Computed values

- reduced-density amorphous InGaZnO₄ (ρ = 5.53 g cm⁻³), O atom (bonded to 1 In, 1 Ga and 2 Zn; 3.08 Å from the defect) at an O vacancy holding one H (charge +1; as H on metal; the missing O was bonded to 2 In, 1 Ga and 1 Zn; nearest metals Ga at 1.7 Å, Zn at 2.0 Å, In at 2.6 Å, In at 2.9 Å and Ga at 3.2 Å): HSE06 on r2SCAN geometries (remark: such values missed their lab check; a learned potential made the glass; the sign means little, as η is near 1) quadrupole coupling C_Q of ¹⁷O 1.43 MHz